{"formula": "one hafnium atom on an unsupported 1T-phase PtSe2 monolayer with one selenium vacancy on the upper side", "xc": "RPBE on r²SCAN+rVV10 geometries", "remark": "the same calculation in r2SCAN+rVV10 missed its lab check; may not be converged", "energy relative to the free atom (at the transition state for passing through) [eV]": -3.50}
{"formula": "bare W(100)", "case": "one impact of a neutral 8 eV He atom, incident along the normal, on a line that passes 1.18 Å from W at the top and 1.37 Å from W 1.5 Å below the top, slab at 0 K", "xc": "r²SCAN molecular dynamics", "remark": "not checked against measurements; one trajectory, not a mean", "kinetic energy of the reflected He [eV]": 6.89, "share of its energy that the reflected He keeps [%]": 86.2, "exit angle of the reflected He (from the normal) [degrees]": 20, "scattering angle of the reflected He (from its incident direction) [degrees]": 160}